Computed values

monoclinic GaTlSrP2 (space group C2/m) by LDA (remark: doubtful: it includes the strain energy of another functional's geometry) => ΔE_mix vs. R-3m SrGa2P2 and R-3m SrTl2P2 -1.163 meV per atom